Calculated properties

Q: What does ωB97M-V on a saddle from the learned potential OrbMol-v2 give for the metathesis reaction MoO2(C2H5)Cl + Zn(C2H5)2 → MoO2(C2H5)2 + Zn(C2H5)Cl in the gas phase (remark: not checked against measurements; DFT didn't confirm this saddle)?
A: The transition-state electronic energy relative to the separated reactants (singlet path) is -24.2 kJ/mol.

Task: estimate the r2SCAN-D4 on a saddle from the learned potential OrbMol-v2 result for the gas-phase silylation MoCp2Cl2 + SiH4 → Mo(SiH3)Cp2Cl + HCl (remark: not checked against measurements; DFT didn't confirm this saddle).
Answer: transition-state electronic energy relative to the separated reactants (singlet path) 140.3 kJ/mol